When Ir3CuAl4 [I4/mmm] (I4/mmm order with 50% unlike pairs) is calculated with SevenNet-0 (machine-learned potential), the incompressibility is 186 GPa.

We ran PET-OMAD-S (machine-learned potential) on Ge3Sn2S3Te2 [#8] and found that its incompressibility is 38 GPa.

When Hf5C4P [Immm] is calculated with r²SCAN, the incompressibility is 216 GPa.

When CaCdMo2O8 [#82] is calculated with SevenNet-l3i5 (machine-learned potential), the incompressibility is 80 GPa.

When HfSnSe2Te2 [#8] is calculated with rVV10, the incompressibility is 30 GPa.

We ran GGA-PBEsol on CrTa4NbB6 [#10] (at the lattice parameters of CrTa4NbC6) and found that its incompressibility is 342 GPa.

We ran PET-OMat-S (machine-learned potential) on HfSnPt2S8 [#12] and found that its incompressibility is 42 GPa.

When CaPb2S3 [#164] (at the lattice parameters of CaSn2S3) is calculated with GGA-PBEsol, the incompressibility is 73 GPa.